Calculated properties

orthorhombic Pt₃Pd₂In (Fddd, no. 70), at 2.5 gigapascals; PBEsol; D(E) averaged from about 0.4 eV below to about 0.4 eV above EF: 0.820 states/eV per atom
YFeCd5 (P4/mmm); HSE06 (remark: not the ground state; doubtful: the run may have ended in a false, metastable or unconverged electronic or spin state); D(E) averaged from about 0.4 eV below to about 0.4 eV above EF: 0.487 states/eV per atom; largest on-site spin moment: 3.317 μB
Ca2LuPt7P3 (I-4m2); r²SCAN+SOC; D(E) averaged from about 0.4 eV below to about 0.4 eV above EF: 0.300 states/eV per atom
Ta3NbMo2 (I4/mmm), I4/mmm order with 56% unlike pairs; r²SCAN; D(E) averaged from about 0.4 eV below to about 0.4 eV above EF: 0.969 states/eV per atom; total-energy difference E − E(ordered P4/mmm): 10.69 meV per atom
cubic Nb₄Mn₄Ni₄Tl₃Ga (P4̄3m, no. 215); PBEsol (remark: not the ground state); D(E) averaged from about 0.4 eV below to about 0.4 eV above EF: 1.163 states/eV per atom; spin polarization near the Fermi level: -20.41 %; isotropic shear modulus μ (Hill approximation): 40.82 GPa; polycrystalline Young's modulus (Hill): 108.2 GPa; c11: 123.9 GPa; c12: 92.37 GPa
orthorhombic Mn₅Ni₆Si (Immm, no. 71); BEEF-vdW; D(E) averaged from about 0.4 eV below to about 0.4 eV above EF: 0.710 states/eV per atom; spin polarization near the Fermi level: -34.66 %; largest on-site spin moment: 3.591 μB
monoclinic Mo₁₆AgAu (C2/m, no. 12), uniaxially strained by -1.6% along [100]; PBEsol; D(E) averaged from about 0.4 eV below to about 0.4 eV above EF: 0.860 states/eV per atom; strain-induced change in total energy: 1.396 meV per atom; σ (uniaxial, tension positive): -1.801 GPa
hexagonal Ti₃GaN₂ (P6₃/mmc, no. 194), at 2.5 gigapascals; PBEsol; D(E) averaged from about 0.4 eV below to about 0.4 eV above EF: 0.467 states/eV per atom